DFT results

formula; system; method; remark; initial-state O 1s core-level shift (CLS) from the mean O binding energy in the defect-free film [eV]; O 1s BE shift (initial state only, same atom, defective minus pristine) [eV]
amorphous InGaZnO4 (cooled at 270 K/ps); "O atom (bonded to 2 Ga and 1 Zn; 3.60 Å from the defect) at interstitial H (charge +1; as a hydroxyl; nearest metals In at 2.5 Å, Zn at 2.5 Å, Zn at 2.7 Å, Zn at 2.7 Å and In at 2.7 Å)"; DFT-r2SCAN; "not checked against measurements; a learned potential made the glass; without the cell's charged background, about 0.2 eV higher per unit of positive charge; with the core hole its sign may differ"; -0.48; 0.09